## Cl_O defect in a-In-Ga-Zn-O with a cation ratio of In:Ga:Zn = 1:1:2, charge +1, as a chloride ion, with Cl bonded to Zn at 2.53 Å, In at 2.68 Å, In at 2.71 Å
r²SCAN results
remark: a learned potential made the glass
highest harmonic vibrational frequency of the defect atoms (host fixed): 205 cm^-1
Bader charge on that Cl atom: -0.66 e

## F interstitial in amorphous Ga-Zn-O (Ga:Zn = 2:1), total charge -1, fluoride configuration, F forming a 1.97 Å bond to Zn and a 2.09 Å bond to Ga
r²SCAN results
remark: a learned potential made the glass
highest harmonic vibrational frequency of the defect atoms (host fixed): 436 cm^-1
Bader charge on that F atom: -0.81 e

## N_O in amorphous Ga-Zn oxide (Ga:Zn = 5:1), charge -1, as a nitride ion, with N bonded to Ga at 1.87 Å, Ga at 1.89 Å, Ga at 1.94 Å, Zn at 1.99 Å
r²SCAN results
remark: a learned potential made the glass
highest harmonic vibrational frequency of the defect atoms (host fixed): 776 cm^-1
Bader charge on that N atom: -1.63 e